First-principles data

Crystal	Space group	Theory	CIE 1976 lightness	a*	Yellowness (b*)	C* (CIELAB color)
orthorhombic SrAg10In2	Fmmm, orthorhombic	r²SCAN	92	-1	3	3
ZrNi4Zn8	I4/mmm	r²SCAN	79	2	2	2
monoclinic titanium diarsenide (TiAs2)	C2/m, monoclinic	r²SCAN	76	1	-2	2
tetragonal YZrFe4Si4	P4/mmm, tetragonal	r²SCAN	75	0.00	6	6
monoclinic TaAu5	C2/m, monoclinic	r²SCAN	79	1	7	8
Rh4AgZnGa2	P4/mmm	r²SCAN	78	-1	2	2
orthorhombic Ca3Zn8Al3	Immm, orthorhombic	r²SCAN	86	0.00	0.00	0.00
tetragonal CeZnGeO	P4/nmm, tetragonal	r²SCAN	72	6	28	29